We ran r2SCAN+rVV10 on bare Cu(111) following hydrogen adsorption, 4.6 × 10¹⁴ cm⁻² H added (0.66 nm² slab cell) (remark: from a provisional projection) and found that its average back-bond ICOHP to Cu before surface modification (bonds that stay intact, surface Cu that receives 1 added H) is -0.86 eV and its final-state average ICOHP of the unbroken back bonds to Cu of surface Cu atoms having 1 added H neighbours is -0.80 eV.